Simulation summary

| Formula | Case | Functional | Remark | Result |
|---|---|---|---|---|
| bare (010) facet of the β polymorph of Ga2O3 | ordered monolayer of the phosphonic acid C10H6F17O3P (R-PO(OH)2 → RPO3H* + H*, R = 1H,1H,2H,2H-perfluorodecyl, H* on a surface anion), coverage 2.91 molecules nm⁻², 2 per surface cell | r²SCAN+rVV10 on rev-vdW-DF2 geometries | this kind of calculation missed its lab check; such changes were mostly too negative; protons moved, so the layer isn't quite the equation's product; includes a rearrangement of the surface | change in work function on coating (the step in the vacuum level, with no band bending) 0.69 eV |
| bare Ni(111) substrate | ordered monolayer of the carboxylic acid C3H6O2 (R-COOH → RCOO* + ½ H2, R = ethyl), coverage 5.5 molecules nm⁻², 2 per surface cell | BEEF-vdW on rev-vdW-DF2 geometries | this kind of calculation missed its lab check; such changes were mostly too negative | change in work function on coating -1.30 eV |